Calculated properties

1. In2NP [Pmc21, no. 26]: PBEsol lowest Γ-point phonon frequency excluding acoustic modes (imaginary reported as negative) 58.32 cm^-1
2. Ba2TiRuO6 [P4/mmm], +1.5% biaxial strain in the (100) plane: PBE (remark: doubtful) largest atomic spin magnetic moment 0.439 μ_B
3. rutile O2Ti, at 7.5 gigapascals: GW (G0W0@PBE) computed min. direct gap 3.229 eV [observed: O2Ti (rutile, P42/mnm) at ambient pressure: smallest direct gap = 3.2 eV]
4. InAl3O6 [R-3]: r2SCAN+D3(BJ) (remark: doubtful: it includes the strain energy of another functional's geometry) ΔE_f -2.84 eV atom⁻¹
5. Hg3S2Te [C2, no. 5], (100) biaxial strain, ε = +3.6%: PBE+D3(BJ) computed min. direct gap 0.638 eV
6. SbScSeTe2, nanosheet: PBEsol (remark: doubtful) effective mass of electrons 0.33 m_0
7. Mg2O6SiTi [R3, no. 146], [0001] axis strained by -3.6%, remaining dimensions unchanged: MACE-MPA-0 (machine-learned potential) total energy per atom referenced to zero strain 11.73 meV/atom, tension-positive uniaxial stress -10.87 GPa
8. ordered In0.5Ga0.5N [P3m1, no. 156], -4.5% uniaxial deformation along [1-100]: PBE (remark: without LO-TO splitting) highest Γ-point phonon frequency 632 cm^-1
9. LiS6Ti3 [P-3m1, no. 164]: r2SCAN+rVV10 density of states within about 0.2 eV of the Fermi energy 0.341 states/eV per atom
10. MoSi4V [F222, no. 22], keeping the TiMoSi4 lattice: PBEsol density of states within about 0.2 eV of the Fermi energy 0.573 states/eV per atom
11. FeMgO3 [R-3, no. 148], (0001) biaxial strain, ε = +1.5%: PBE net magnetic moment μ 0.40 Bohr magnetons per atom
12. W4Se7Te [Pm]: r2SCAN+D3(BJ) a-axis lattice constant 5.758 Å, b-axis lattice constant 3.328 Å, lattice parameter c 13.27 Å, volumetric mass density 9.247 g/cc, avg. NN distance r_NN 2.546 Å, β angle of the conventional unit cell 90.04 °
13. C2SiTi [P3m1, no. 156]: PBE volume 11.8 Å³/atom
14. Si8TaTi6Zr [Pmm2, no. 25], at 4 gigapascals: r2SCAN longest Ti–X distance (X = first-shell neighbor) 3.009 Å, dilatation ΔV/V -2.891 %
15. K5AgS3 [P-62m], +1.5% biaxial strain in the (0001) plane: PBE+D4 computed band gap 1.13 eV
16. N3TaW2 [Cm, no. 8]: r2SCAN ΔE_f -0.56 eV atom⁻¹
17. AgCl5Li4 [R-3m, no. 166], -1% uniaxial deformation along [11-20]: LDA effective mass of electrons 0.64 m_0
18. Ca2InO6V [P21/c, no. 14]: CHGNet 0.3.0 (machine-learned potential) lowest Γ-point phonon frequency excluding acoustic modes (imaginary reported as negative) -416.5 cm^-1
19. K2OSe [P63mc, no. 186], +1.6% uniaxial deformation along [0001]: LDA a-axis lattice constant 4.626 Å, lattice parameter c 9.923 Å, volumetric mass density 3.127 g/cc, avg. NN distance r_NN 2.356 Å, min. K–1NN distance 2.713 Å, longest K–X distance (X = first-shell neighbor) 3.576 Å
20. AlAuIP [R3m, no. 160]: PBE+D3(BJ) volume 21.3 Å³/atom
21. AsMn3Ni3P2 [P-6, no. 174]: SevenNet-l3i5 (machine-learned potential) (remark: not the ground state) volume 11.9 Å³/atom
22. AlAs3Ga2 [Imm2, no. 44], +0.8% uniaxial deformation along [010]: SevenNet-0 (machine-learned potential) total energy per atom referenced to zero strain 0.359 meV/atom, tension-positive uniaxial stress 0.612 GPa
23. BaNi2O7Y2 [I4/mmm, no. 139]: PBE+U volume 12.3 Å³/atom
24. O8Si3Ti [R3m, no. 160], -1.5% uniaxial deformation along [1-100]: PBE computed min. direct gap 4.325 eV